Simulation summary

BaSn4Te5 [I4/m], temperature: 600 / PET-MAD, anharmonic (SCPH), on a structure that the potential relaxed and DFT didn't / lowest static frequency in the superlattice at 600 K by SCPH in a learned potential 11 cm⁻¹ / static frequency of the softest mode that doubles the cell at 600 K by SCPH in a learned potential 13 cm⁻¹ / static frequency of the lowest optical mode at Γ at 600 K by SCPH in a learned potential 11 cm⁻¹ / static frequency of the lowest optical mode at Γ, if it's polar, at 600 K by SCPH in a learned potential 11 cm⁻¹ / anharmonicity σ at 600 K by SCPH in a learned potential 0.57 / volume at 600 K by SCPH in a learned potential 36.52 Å³ per atom